Calculated properties

crystal, symmetry, case, method, remark, result
rhombohedral Sr2TiPbO6, R3, in the unit cell of Sr2ZrPbO6, r²SCAN, -, hole effective mass (harmonic mean over directions) 2.097 mₑ
MgCd3SSe3, P3m1, -, GGA-PBEsol, -, hole effective mass (harmonic mean over directions) 0.280 mₑ
rhombohedral HgCd3Zn4Te8, R3m, sheared by +3.6% between the [0001] and [1-100] axes, AK13, -, hole effective mass (harmonic mean over directions) 0.318 mₑ
cubic In4SnS4, Pa-3, -, LDA, -, hole effective mass (harmonic mean over directions) 0.451 mₑ
rutile SnO2, P42/mnm, +1.5% biaxial strain in the (100) plane, r²SCAN, -, hole effective mass (harmonic mean over directions) 1.499 mₑ; strain energy per atom 4.820 meV/atom; average of the two in-plane principal stresses (tension taken as positive) 4.242 GPa
trigonal Na2HfF6 (sodium hexafluorohafnate(IV)), P-31m, -, GGA-PBEsol, doubtful, hole effective mass (harmonic mean over directions) 8.843 mₑ
triclinic C10H12P2O4, P-1, -, rVV10, -, hole effective mass (harmonic mean over directions) 2.188 mₑ
orthorhombic Cs2PbClI3, Immm, -, r²SCAN, -, hole effective mass (harmonic mean over directions) 0.328 mₑ
tetragonal AgSc4AlSe8, P-42m, -2.4% strain applied along the [100] axis, r²SCAN, -, hole effective mass (harmonic mean over directions) 1.229 mₑ; strain energy per atom 0.903 meV/atom; uniaxial tensile stress (negative in compression) -0.381 GPa
tetragonal BaSrYSbO6, I-4, -, GGA-PBEsol, doubtful, hole effective mass (harmonic mean over directions) 2.731 mₑ
monoclinic Ga3Al3Sb2PAs3, Cm, +3% strain applied along the [100] axis, r²SCAN, -, hole effective mass (harmonic mean over directions) 0.185 mₑ; strain energy per atom 7.389 meV/atom; uniaxial tensile stress (negative in compression) 3.298 GPa
chalcopyrite magnesium silicon diphosphide, I-42d, -4.5% strain applied along the [110] axis, GGA-PBEsol, -, hole effective mass (harmonic mean over directions) 0.439 mₑ; strain energy per atom 10.26 meV/atom; uniaxial tensile stress (negative in compression) -3.555 GPa